formula, space group, case, theory, D(E) averaged from about 0.2 eV below to about 0.2 eV above EF [states/eV per atom]
cobalt nickel silicide (Co2NiSi6), I4/mmm, -1% axial strain in the [110] direction, r2SCAN, 0.237